First-principles data

| formula | space group | case | functional | result |
|---|---|---|---|---|
| Hf7N8 | R-3m | - | r2SCAN+rVV10 | volume per atom 11.8 Å^3/atom |
| K2SrTaO4F | Pnma | - | r2SCAN | crystal density 4.22 g/cm3; atomization energy per atom 5.60 eV per atom |
| Sb32O47Te | P1 | - | r2SCANh | net magnetic moment μ 0.00 μ_B/atom |
| Ag2MgTe2 | P-3m1 | - | G0W0 with spin-orbit coupling | computed E_gap 1.37 eV |
| Mg11Ga18S36 | P1 | - | HSE06 | volume per atom 23.6 Å^3/atom |
| Hf7SnO16 | P2 | - | r2SCAN | net magnetic moment μ 0.00 μ_B/atom |
| V3Re4N5 | P-6m2 | - | PBEsol | formation energy -0.74 eV per atom |
| BaCo2P2 | I4/mmm | (103) slab, no spin | r2SCAN | WF 3.45 eV |